Computed values

We ran r2SCAN meta-GGA on Ba7Cl2F12 in P-6, no. 174 and found that its ion-clamped dielectric constant is 2.57, its lattice contribution to the permittivity ε_latt is 7.26, its refr. index is 1.60, its birefringence is 0.004, its reflectivity below the band gap is 0.054 and its αel is 33.5 Å³ per formula unit. When TlErSe2 in R-3m is calculated with HSE06 hybrid DFT, the ion-clamped dielectric constant is 7.25, the refr. index is 2.69, the birefringence is 0.152, the reflectivity below the band gap is 0.210 and the αel is 18.0 Å³ per formula unit. When BaZn2(BO3)2 in P212121, no. 19 is calculated with HSE06 hybrid DFT, the ion-clamped dielectric constant is 2.93, the refr. index is 1.71, the birefringence is 0.048, the reflectivity below the band gap is 0.069 and the αel is 13.0 Å³ per formula unit. When stannite Cu2ZnSiS4 in I-42m is calculated with HSE06 hybrid DFT, the ion-clamped dielectric constant is 5.98, the refr. index is 2.45, the birefringence is 0.049, the reflectivity below the band gap is 0.176 and the αel is 21.3 Å³ per formula unit. When ScInS3 in Cmc21, no. 36 is calculated with HSE06 hybrid DFT, the ion-clamped dielectric constant is 5.76, the refr. index is 2.40, the birefringence is 0.354, the reflectivity below the band gap is 0.170 and the αel is 17.1 Å³ per formula unit. We ran r2SCAN and r2SCAN+rVV10 on Ba2SiSe4 in P21/m, no. 11 and found that its ion-clamped dielectric constant is 5.18, its lattice contribution to the permittivity ε_latt is 7.73, its refr. index is 2.28, its birefringence is 0.047, its reflectivity below the band gap is 0.152 and its αel is 29.2 Å³ per formula unit. We ran HSE06 hybrid DFT on Lu3AlO6 in R-3, no. 148 and found that its ion-clamped dielectric constant is 3.53, its refr. index is 1.88, its birefringence is 0.017, its reflectivity below the band gap is 0.093 and its αel is 13.5 Å³ per formula unit. When FeSeS in Pmn21, no. 31 is calculated with r2SCAN meta-GGA, the ion-clamped dielectric constant is 16.9, the lattice contribution to the permittivity ε_latt is 4.31, the refr. index is 4.11, the birefringence is 0.473, the reflectivity below the band gap is 0.371 and the αel is 9.01 Å³ per formula unit. When MgNiPt2O6 in Cmmm, no. 65 is calculated with HSE06 hybrid DFT, the ion-clamped dielectric constant is 6.33, the refr. index is 2.52, the birefringence is 0.236, the reflectivity below the band gap is 0.186 and the αel is 16.2 Å³ per formula unit. When La3NbO7 in C2221, no. 20 is calculated with HSE06 hybrid DFT, the ion-clamped dielectric constant is 4.28, the refr. index is 2.07, the birefringence is 0.022, the reflectivity below the band gap is 0.121 and the αel is 20.9 Å³ per formula unit. We ran HSE06 hybrid DFT on BaSiAs2 in I-42d and found that its ion-clamped dielectric constant is 9.62, its refr. index is 3.10, its birefringence is 0.306, its reflectivity below the band gap is 0.262 and its αel is 18.9 Å³ per formula unit. When Cu3NbTe3Se in R3m, no. 160 is calculated with HSE06 hybrid DFT, the ion-clamped dielectric constant is 7.94, the refr. index is 2.82, the birefringence is 0.112, the reflectivity below the band gap is 0.227 and the αel is 33.1 Å³ per formula unit. When farringtonite Mg3(PO4)2 in P21/c is calculated with r2SCAN meta-GGA, the ion-clamped dielectric constant is 2.39, the lattice contribution to the permittivity ε_latt is 2.85, the refr. index is 1.55, the birefringence is 0.015, the reflectivity below the band gap is 0.046 and the αel is 12.0 Å³ per formula unit. Experimentally, Mg3(PO4)2 (P21/c) has a refractive index of 1.54 (farringtonite, at 589 nm, least principal value, natural mineral). When BaZn2O3 in Immm is calculated with r2SCAN meta-GGA, the ion-clamped dielectric constant is 4.37, the lattice contribution to the permittivity ε_latt is 20.1, the refr. index is 2.09, the birefringence is 0.008, the reflectivity below the band gap is 0.124 and the αel is 10.1 Å³ per formula unit. When Ca2ZrS4 in Pbam, no. 55 is calculated with r2SCAN meta-GGA, the ion-clamped dielectric constant is 6.01, the lattice contribution to the permittivity ε_latt is 30.6, the refr. index is 2.45, the birefringence is 0.220, the reflectivity below the band gap is 0.177 and the αel is 23.9 Å³ per formula unit. When LiAlSi2O6·H2O in P1 is calculated with HSE06 hybrid DFT, the ion-clamped dielectric constant is 2.26, the refr. index is 1.50, the birefringence is 0.016, the reflectivity below the band gap is 0.040 and the αel is 10.4 Å³ per formula unit. When LiAlSi2O6(H2O) (bikitaite) is measured, the refractive index is 1.522 (single crystal, at 589 nm, greatest principal value).